DFT results

Ag1 Ta1 (space group Pm-3m), on the lattice of TaRu; r²SCAN; mean density of states in a window of roughly ±0.2 eV centred on E<sub>F</sub>: 0.476 states/eV per atom; average electron speed at the Fermi level: 3.623 10⁵ m/s